First-principles data

r2SCAN-D4//ωB97X-D3(BJ) run on the gas-phase dissociative electron attachment e⁻ + AlH2(NEtMe) → AlH2⁻ + NEtMe (remark: not checked against measurements) finished: thermochemical reaction threshold ΔE(0 K) = 2.80 eV
r2SCAN-D4//ωB97X-D3(BJ) run on gas-phase ion-pair formation e⁻ + ZnMe(SiH3) → ZnMe⁺ + SiH3⁻ + e⁻ (remark: not checked against measurements) finished: thermochemical reaction threshold ΔE(0 K) = 8.99 eV
CCSD(T)//ωB97X-D3(BJ) run on the gas-phase dissociative ionization e⁻ + AlMe2(OEt) → AlMe2 + OEt⁺ (rearranged) + 2 e⁻ (remark: not checked against measurements) finished: thermochemical reaction threshold ΔE(0 K) = 11.40 eV
PBE0-D3(BJ)//ωB97X-D3(BJ) run on gas-phase electron-impact dissociative ionization V(NH2) + e⁻ → NH2⁺ + V + 2e⁻ (remark: not checked against measurements; a ground state's spin is unsure) finished: thermochemical reaction threshold ΔE(0 K) = 14.88 eV